4H-SiC (P63mc), As on Si's site next to N on C's site, 4H polytype, charge 0, on the Si site with 4 C at 1.88 to 1.89 Å and the C site with 4 Si at 1.88 to 1.90 Å / r2SCAN (remark: such values missed their lab check) / initial-state ΔEB(C 1s), defective minus perfect crystal, for a single atom 2.7 Å from the defect centre (lower signed value of 2 site types there) 0.27 eV / initial-state C 1s core-level binding energy shift relative to the pristine crystal, averaged over 2 atoms at 2.7 Å from the defect center (higher value of 2 inequivalent site types at that distance) 0.40 eV / initial-state C 1s BE shift vs. pristine bulk (one atom, 2.9 Å from defect center) 0.24 eV / C 1s binding-energy shift from the defect-free crystal in the initial-state approximation (average of 2 atoms 3.5 Å from the defect center) -0.12 eV / C 1s binding-energy shift from the defect-free crystal in the initial-state approximation (average of 2 atoms 3.7 Å from the defect center) -0.24 eV
O-transfer step from adsorbed HCO to the Ir(111) surface, HCO* → CH* + O* / harmonic transition-state theory on optB88-vdW//rev-vdW-DF2 (remark: the same calculation in rev-vdW-DF2 missed its lab check on barriers) / log10(kf/s⁻¹) at 200 °C -2.4 / log10(kf/s⁻¹) at 300 °C 0.2 / log10(kf/s⁻¹) at 400 °C 2.1 / log10 kb (s⁻¹ per site, unit coverages) at 300 °C -1.6
amorphous In-Ga-Zn oxide (In:Ga:Zn = 5:1:6), O atom (bonded to 1 In and 3 Zn; 3.85 Å from the defect) at interstitial H (charge +1; as a hydroxyl; nearest metals Zn at 2.4 Å, Zn at 2.5 Å, In at 2.5 Å, Zn at 2.5 Å and Ga at 2.6 Å) / r2SCAN (remark: such values missed their lab check; a learned potential made the glass) / C_Q(¹⁷O) -1.89 MHz / quadrupole asymmetry parameter η 0.50
In–O bond cleavage in InF2(H2O)-OIn(OH)2(H2O) (a cluster model of In2O3) by OH⁻ in aqueous solution, 3 additional explicit water molecules, 1 M etchant, hydrolysis / ωB97M-V/C-PCM//B3LYP-D4 (remark: this method missed its lab check; the metal has fewer neighbors than in many solids, so may react far more easily than its film; the metal may hold too few waters; ωB97M-V's barriers on metals are below measured ones; forms with a further bridge, which can be much lower, were left out) / ΔG‡(25 °C, largest rise from reactants or any earlier minimum) 45.7 kJ mol⁻¹ / log10(k_Eyring/s⁻¹) per bond at 25 °C with 1 mol/L etchant 4.8
GaAs (F-43m), interstitial Li at the intrinsic stacking fault on (111), charge +1 / r2SCAN (VASP) (remark: not checked against measurements; a relaxation didn't converge; uncertain by about 0.005 eV from the potential step across the fault) / minimum segregation energy over sites in the planar fault, for the side of the polar fault on which the defect has the lower energy, negative if bound to the fault -0.026 eV
aqueous-phase reaction of H2O with Si(SiH3)2F-SiH3 (Si cluster model) that breaks the Si-Si bond, associative mechanism, in pure water, 3 extra water molecules treated explicitly / ωB97M-V/SMD//B3LYP-D4 (remark: this method missed its lab check) / electronic complexation energy (reactant complex minus separated reactants) -32.6 kJ mol⁻¹ / ΔE_elec of TS1 (Si–O formation, 2 H transfers) vs. separated reactants 23.3 kJ mol⁻¹ / electronic energy ΔE of the addition intermediate referenced to the free reactants 21.8 kJ mol⁻¹ / electronic energy of the second transition state relative to the separated reactants (Si-Si breaks and 2 H transfers) 61.5 kJ/mol / electronic energy of the product complex relative to the isolated reactants -112.0 kJ mol⁻¹
bare Ru(0001) versus α-cristobalite SiO2(101) with 4.9 Cl per nm², initial uptake of tricarbonyl(trimethylenemethane)ruthenium with no inhibitor, precursor pressure at the surface 10 Pa / transition-state theory on r2SCAN+rVV10 (no better than guessing on published processes) (remark: this method missed its lab check on sticking probabilities; first steps on ideal surfaces, not a film's selectivity; this approach missed its lab check on selectivity; uptake on Ru(0001) may be too high) / log10 of the uptake rate on Ru(0001) over that on chlorinated cristobalite (150 °C) 20.6 / log10 of the uptake rate on Ru(0001) over that on chlorinated cristobalite (250 °C) 17.2 / log10 of the uptake rate on Ru(0001) over that on chlorinated cristobalite (350 °C) 14.9
SiOCH, modeled as methylated amorphous SiO2 with 2.8 Si-CH3 and 1.4 OH per nm², reaction [C2H3O2]* + MoO2Cl2 → Cl* + [C2H3O2]MoO2Cl at a full inhibitor layer of acetic acid (bound by AcOH + OH* → C2H3O2* + H2O; 0.7 per nm²), 1.45 nm² supercell / r2SCAN+rVV10 (remark: not checked against measurements; one patch of a glass that a learned potential made; the slab may have a lower form) / reaction energy from the separated reactants to the adsorbed products -0.37 eV / reaction energy from the separated reactants to the separated products 0.27 eV
clean Ru(0001), ordered monolayer of the carboxylic acid C12H24O3 (R-COOH → RCOO* + ½ H2, R = 11-hydroxyundecyl), molecules packed at 4.54 per nm², 2 to a cell / optB88-vdW on rev-vdW-DF2 geometries (remark: not checked against measurements; noisy by about 0.05 eV) / bare-surface work function Φ0 5.32 eV
dissociative electron ionisation of an isolated RuO2F2 molecule into RuOF2⁺, atomic oxygen and 2 outgoing electrons / PBE0-D3(BJ)//ωB97X-D3(BJ) (remark: not checked against measurements; a ground state's spin is unsure) / minimum energy thermochemically required for the reaction at 0 K 13.98 eV
initially bare Ni(100), after adsorbing 1.0 H per nm², 0.96 nm² cell / r2SCAN+rVV10 (remark: this method missed its lab check on level shifts) / work function (WF) 5.05 eV / ΔWF vs. unmodified surface 0.00 eV
calcium and molybdenum co-doped HfO2, monoclinic P21/c polymorph, 6.25% and 6.25% of cation sites respectively, cell and ions relaxed to zero stress, single Hf28Ca2Mo2O64 SQS cell / LDA (remark: not checked against measurements) / relative energy (polar Pca2_1 phase = 0) -36.6 meV per formula unit